| crystal | space group | system | method | result |
|---|---|---|---|---|
| Al₂Sc₃YN₆ | Cm | ε_[001] = -1.5%, uniaxial | r2SCAN meta-GGA | calculated E_gap 0.93 eV |
| Pt3N | P6322 | - | DFT (PBEsol) | density of states within about 0.2 eV of the Fermi energy 0.436 states/eV per atom; Voigt–Reuss–Hill shear modulus 27.74 GPa; VRH Young's modulus 80.39 GPa; elastic tensor component C11 288.1 GPa; elastic tensor component C12 247.8 GPa; elastic tensor component C13 247.3 GPa |
| Ir₆EuGe₄ | P6̄m2 | - | PBE+U | maximum atom-resolved spin moment 6.670 Bohr magnetons |
| Pb₂Co₂RuMn | P3̄m1 | ε_[11̄00] = +1.5%, uniaxial | r2SCAN meta-GGA | magnetic moment 1.05 μB per atom |